Zn4SeO3 (space group P-43m, cubic) by PET-OMAD-S (machine-learned potential) → mixing energy relative to ZnSe and ZnO in the F-43m structure 124.6 meV/atom